DFT results

Calculations on LaAlSe2 (lanthanum aluminum selenide) (Pm) with DFT-HSE06 yield a volume per atom of 24.6 Å3/atom.
Calculations on GeSi7 (R3m) with PET-MAD-S 1.6 (machine-learned potential) yield a volume per atom of 20.5 Å3/atom.